We ran PBEsol ΔSCF on r2SCAN geometries on an Au-for-Sn substitution in rutile tin dioxide (space group P42/mnm) (charge +1, atom: Sn with 6 O at 2.05 to 2.09 Å, 3.2 Å from the defect) (remark: such values missed their lab check, which had only other elements) and found that its ΔE_B(Sn 3d) relative to the perfect crystal is 0.31 eV.
We ran PBEsol ΔSCF on r2SCAN geometries on a vacant O site in alpha-tin monoxide (space group P4/nmm) (charge 0, atom: Sn with 3 O at 2.23 to 2.26 Å, 2.2 Å from the defect) (remark: such values missed their lab check, which had only other elements) and found that its ΔE_B(Sn 3d) relative to the perfect crystal is -0.38 eV.
We ran HSE06 ΔSCF on r2SCAN geometries on a Sn-for-Hf substitution in zircon-type hafnium silicate (charge -2, atom: Sn with 8 O at 2.31 to 2.51 Å, part of the defect) (remark: such values missed their lab check, which had only other elements) and found that its Sn 3d binding energy minus that of tin substituting for hafnium in charge state 0 is -3.47 eV.
We ran r2SCAN ΔSCF on an interstitial Cu atom complexed with a substitutional Sn impurity in silicon (Si) (charge +1, atom: Sn with 4 Si at 2.53 to 2.59 Å and 1 Cu at 2.77 Å, part of the defect) (remark: such values missed their lab check, which had only other elements; one k-point can split like atoms by about 0.3 eV) and found that its Sn 3d binding energy minus that of tin substituting for silicon in charge state 0 is 0.43 eV, its initial-state contribution to the Sn 3d core-level shift relative to substitutional Sn on the Si site in charge state 0 is 0.46 eV and its final-state contribution to the Sn 3d core-level shift relative to Sn on the Si site in charge state 0 is -0.03 eV.